Simulation summary

Crystal & Space group & System & Method & Remark & Surface energy [J/m2] & measured \\
\hline
molybdenum(110) & - & d_slab = 13.4 Å & MEAM (force field) & - & 2.84 & Mo (bcc, Im-3m): mean surface energy = 2.2 J/m² \\
ordered Hf₀.₅Ti₀.₅Ge₀.₅Si₁.₅(100) & C2 & d_slab = 4.3 Å & r²SCAN+D3(BJ)-ATM & - & 1.68 & - \\
Si₃C(100) & Pmn2₁ & d_slab = 10.0 Å & PBEsol & - & 1.26 & - \\
VWN₂ (vanadium tungsten nitride) & Imm2 & (100) slab, d_slab = 4.2 Å & PBEsol & - & 3.16 & - \\
aluminum(001) & - & d_slab = 8.0 Å & SevenNet-l3i5 (machine-learned potential) & - & 0.81 & Al (Fm-3m): mean surface energy = 0.98 J/m² \\
Al₂GaAs₃ (aluminum gallium arsenide) & I4̄m2 & (100) slab, d_slab = 8.0 Å & PBE & - & 0.66 & - \\
gamma''-iron mononitride(110) & - & d_slab = 9.0 Å & r2SCAN & doubtful: it includes the strain energy of another functional's geometry & 1.79 & - \\
clinocervantite (diantimony tetroxide) & - & (001) slab, d_slab = 14.3 Å & PBEsol & doubtful: the cells may differ in a second way, such as a distortion that only some of them made, so their differences needn't come from the stated change & 1.56 & - \\
Ca-Mn-Bi compound CaMnBi₂ & P4/nmm & (100) slab, d_slab = 4.6 Å & PBE & not the ground state & 0.43 & - \\
ordered In₀.₈Al₀.₂As(010) & Cm & d_slab = 8.6 Å & r2SCAN & doubtful: it includes the strain energy of another functional's geometry & 0.60 & - \\
fluorite-type cobalt disilicide(111) & - & d_slab = 9.3 Å & LDA & doubtful: it includes the strain energy of another functional's geometry & 1.86 & - \\
ZrTiO4 & C2/m & (001) surface, 7.2 Å film & PBEsol & - & 1.38 & - \\
TiNbO₄ (titanium niobium oxide) & Cmmm & (100) slab, d_slab = 13.2 Å & PBEsol & - & 0.74 & - \\
ordered Hg₀.₅Zn₀.₅S₀.₅Se₀.₅(112̄0) & P3m1 & d_slab = 8.0 Å & PW91 & doubtful: it includes the strain energy of another functional's geometry & 0.06 & - \\
ilmenite-type MgGeO3 & R-3 & (0001) surface, 13.8 Å film & PBEsol & - & 1.04 & - \\
Au-Ag-In compound Au₃AgIn & P3m1 & (112̄0) slab, d_slab = 6.9 Å & MACE-MPA-0 (machine-learned potential) & - & 0.59 & - \\
ZnSiAsBi & R3m & (11-20) surface, 8.3 Å film & PET-OMAD-S (machine-learned potential) & - & 0.56 & - \\
Pt-Sn compound PtSn₄ & Ccce & (001) slab, d_slab = 9.6 Å & PBE & doubtful: it includes the strain energy of another functional's geometry & 0.66 & - \\
wurtzite BeSe & P63mc & (11-20) surface, 14.6 Å film & PET-MAD-S 1.6+D3(BJ) (machine-learned potential) & - & 0.66 & - \\
BaSbCl(010) & Cc & d_slab = 5.3 Å & PBEsol & doubtful: it includes the strain energy of another functional's geometry & -0.07 & - \\
ordered Mg₀.₅Cd₀.₅Se(110) & I4̄2d & d_slab = 12.7 Å & MACE-MPA-0 (machine-learned potential) & - & 0.36 & - \\
zinc germanium nitride(112̄0) & R3m & d_slab = 9.7 Å & PET-OMat-S+D3(BJ) (machine-learned potential) & - & 1.50 & - \\
CsBrF6 & R-3 & (11-20) surface, 11.9 Å film & PBE & doubtful: it includes the strain energy of another functional's geometry & 0.05 & - \\
4H-zinc sulphide(112̄0) & - & d_slab = 5.8 Å & PBE & - & 0.43 & - \\
MgAgAs-type ScAuSn(110) & - & d_slab = 4.5 Å & vdW-DF-C09 & doubtful: it includes the strain energy of another functional's geometry & 1.51 & - \\
ordered Hg₀.₅Zn₀.₅Se₀.₅Te₀.₅(112̄0) & P3m1 & d_slab = 6.5 Å & PBE+D3 & doubtful: it includes the strain energy of another functional's geometry & 0.37 & - \\
tetragonal silver indium selenide(110) & - & d_slab = 10.9 Å & PBE & - & 0.27 & - \\
hexagonal nickel antimonide(101̄0) & - & d_slab = 13.8 Å & PBE & - & 0.78 & - \\
Te₅Se(100) & C2 & d_slab = 11.7 Å & PBE & - & 0.36 & - \\
GeSi₂N₄(010) & P2₁/m & d_slab = 5.9 Å & PBEsol & - & 2.53 & - \\
MoCo₂B₄ (molybdenum cobalt boride) & Immm & (001) slab, d_slab = 12.4 Å & PBEsol & doubtful: it includes the strain energy of another functional's geometry & 2.66 & - \\
stishovite (silica) & P4₂/mnm & (100) slab, d_slab = 10.5 Å & LAK & doubtful: it includes the strain energy of another functional's geometry & 1.27 & SiO2 (phase not stated): mean surface energy = 0.287 J/m² \\